First-principles data

tetragonal GeO2 (110)/Ga4GeO8 (001) stack by r2SCAN+rVV10 => ideal work of separation 2.38 J/m^2, shortest interfacial contact distance 1.88 angstrom, interface dipole 0.496 eV
GaP (111)B/AgScSe2 (10-10) stack by r2SCAN+rVV10 => ideal work of separation 0.869 J/m^2, shortest interfacial contact distance 2.25 angstrom
Fm-3m KCl(110) on P63mc BeO(11-20), fit 2 by r2SCAN+rVV10 => ideal work of separation 0.273 J/m^2, shortest interfacial contact distance 2.26 angstrom, interface dipole -0.304 eV
P-31m Ta2N(10-10) on P21/m ZrSe3(001) by r2SCAN+rVV10 (remark: this method failed a lab check: work of separation) => ideal work of separation 2.11 J/m^2
LuMg (100)/CaSe (100) stack by r2SCAN+rVV10 (remark: this method failed a lab check: work of separation) => ideal work of separation 0.827 J/m^2
NbC (100)/HfN (100) stack by r2SCAN+rVV10 => ideal work of separation 3.90 J/m^2, shortest interfacial contact distance 2.20 angstrom, work function of the film minus that of the substrate 1.55 eV
body-centered cubic W (110)/CaO (100) stack, fit 2 by r2SCAN+rVV10 (remark: this method failed a lab check: work of separation) => ideal work of separation 1.11 J/m^2
BaF2 (110)/RbPrSe2 (10-14) stack, fit 2 by r2SCAN+rVV10 => ideal work of separation 0.639 J/m^2, shortest interfacial contact distance 2.43 angstrom, interface dipole -1.67 eV
GeSe (100)/cubic HfO2 (110) stack by r2SCAN+rVV10 => ideal work of separation 0.752 J/m^2, shortest interfacial contact distance 1.90 angstrom, interface dipole 1.06 eV
ZnTe (111)B/Mg2Ge (111) stack, fit 3 by r2SCAN+rVV10 => ideal work of separation 1.00 J/m^2, shortest interfacial contact distance 2.38 angstrom, interface dipole 1.32 eV
InSb (110)/Ba2CaWO6 (112) stack by r2SCAN+rVV10 => ideal work of separation 0.671 J/m^2, shortest interfacial contact distance 2.04 angstrom, interface dipole 1.29 eV
CdF2 (111)/HgF2 (111) stack by r2SCAN+rVV10 => ideal work of separation 1.25 J/m^2, shortest interfacial contact distance 2.28 angstrom, interface dipole -0.0679 eV
TiC (100)/ZrTe2 (0001) stack by r2SCAN+rVV10 => ideal work of separation 0.456 J/m^2, shortest interfacial contact distance 3.13 angstrom, work function of the film minus that of the substrate -0.429 eV
Fm-3m LiCl(100) on Fm-3m Rb2TeCl6(111), fit 2 by r2SCAN+rVV10 => ideal work of separation 0.226 J/m^2, shortest interfacial contact distance 2.86 angstrom, interface dipole 0.320 eV
Imma BaAg2(011) on I4/mmm TiAl3(101) by r2SCAN+rVV10 => ideal work of separation 1.80 J/m^2, shortest interfacial contact distance 2.51 angstrom, work function of the film minus that of the substrate -2.16 eV
AlSb (110)/cubic CdS (110) stack by r2SCAN+rVV10 => ideal work of separation 1.44 J/m^2, shortest interfacial contact distance 2.30 angstrom, interface dipole 0.00945 eV
F-43m CdSe(110) on R-3m CuCrO2(1-102), fit 2 by r2SCAN+rVV10 => ideal work of separation 0.884 J/m^2, shortest interfacial contact distance 2.43 angstrom, interface dipole 0.461 eV
ZrS2 (0001)/V2O5 (001) stack by r2SCAN+rVV10 => ideal work of separation 0.200 J/m^2, shortest interfacial contact distance 3.11 angstrom, interface dipole -0.686 eV
W(110) on ZrN(110) (rock salt structure) by r2SCAN+rVV10 => ideal work of separation 4.08 J/m^2, W_adh (upper limit 2 × metal surface energy) 4.08 J/m^2, contact angle 87.6 °, interfacial separation 2.15 angstrom
cubic GeTe (100)/Sb2Se3 (100) stack by r2SCAN+rVV10 => ideal work of separation 0.276 J/m^2, shortest interfacial contact distance 2.94 angstrom, interface dipole 0.0723 eV
Fm-3m Pt(111) on Pnma SnSe(100) by r2SCAN+rVV10 (remark: this method failed a lab check: work of separation) => ideal work of separation 1.58 J/m^2
P63/mmc Mg(0001) on R-3m Bi(0001) by r2SCAN+rVV10 => ideal work of separation 0.603 J/m^2, shortest interfacial contact distance 2.95 angstrom, work function of the film minus that of the substrate -0.247 eV
Pbcm PbO(100) on Pnma NdBO3(011) by r2SCAN+rVV10 => ideal work of separation 0.408 J/m^2, shortest interfacial contact distance 2.76 angstrom, interface dipole 0.414 eV
Fm-3m YN(100) on C2/m Y2Si2O7(110) by r2SCAN+rVV10 => ideal work of separation 1.36 J/m^2, shortest interfacial contact distance 2.30 angstrom, interface dipole -0.769 eV